First-principles data

entrance-channel complex of the gas-phase TiHF<sub>3</sub> + AlH<sub>3</sub> → TiH<sub>2</sub>F<sub>2</sub> + AlH<sub>2</sub>F exchange reaction, multiplicity = 1
functional: ωB97X-D3(BJ)
Ti-F internuclear distance for the bond broken in going from reactants to products: 1.74 Å
Mayer bond order of the reaction's scissile Ti–F bond: 1.02
Al-H internuclear distance for the bond broken in going from reactants to products: 1.73 Å
Mayer bond order of the reaction's scissile Al–H bond: 0.43
r_Ti–H (bond formed during the reaction): 1.82 Å
Ti-H MBO (bond formed on reaction): 0.51